Ge2SiP3, 2D sheet, under an in-plane biaxial strain of +4.5%; DFT (PBE); ionization energy: 5.59 eV
Ag2In2SbF (space group P4mm, #99), under 10 GPa; DFT (r2SCAN); density of states N(E) averaged over approximately E_F ± 0.2 eV: 0.229 states/eV per atom